First-principles data

TASK gives InWO4 in P-3m1, #164 a calculated band gap of 4.71 eV.
HSE06 predicts that CsAu in Fm-3m, #225 has a calculated band gap of 2.36 eV. As measured, CsAu (CsCl type, Pm-3m) has an optical gap of 2.6 eV (298 K).
DD-r²SCANH with spin-orbit coupling predicts that MgCdZn2Te4 in I-42m, #121 has a calculated band gap of 2.30 eV.
r2SCAN predicts that Ti3NbN4 in I4/mmm, #139 has a calculated band gap of 0.00 eV.
r²SCAN+rVV10 predicts that MgInGaTe2Se2 in R3m, #160 has a calculated band gap of 1.49 eV.
HSE06 predicts that Sr2Mg2As3 in C2/m has a calculated band gap of 1.00 eV.
HSE06 gives ordered In0.25Al0.75Sb in P3m1, #156 a calculated band gap of 1.20 eV.
GW (G0W0@r²SCAN) gives pyrochlore Nd2Sn2O7 (remark: 4f levels left out) a calculated band gap of 4.99 eV. Experimentally, it has a band gap of 3.5 eV (pyrochlore).